Simulation summary

| compound | symmetry | method | remark | highest Γ-point phonon frequency [1/cm] |
|---|---|---|---|---|
| NiFeMn | I4mm | SevenNet-l3i5 (machine-learned potential) | without LO-TO splitting | 354 |
| Ti₃CN₂ | P-3m1 | MACE-MPA-0 (machine-learned potential) | without LO-TO splitting | 623 |
| WGeSi | I4mm | PBEsol | without LO-TO splitting | 373 |
| Ti₂N | R-3m | PET-MAD-S 1.6 (machine-learned potential) | without LO-TO splitting | 614 |
| MgCaO₄ | P2₁/c | MACE-MPA-0+D3(BJ) (machine-learned potential) | without LO-TO splitting | 813 |
| CrSnO4 | Cmmm | PET-OMat-S (machine-learned potential) | without LO-TO splitting | 717 |
| SnGe₂SeTe₂ | P3m1 | PET-MAD-S 1.6 (machine-learned potential) | without LO-TO splitting | 184 |
| Zn₃Hg₂S₄Se | Imm2 | Stillinger-Weber (force field) | without LO-TO splitting | 446 |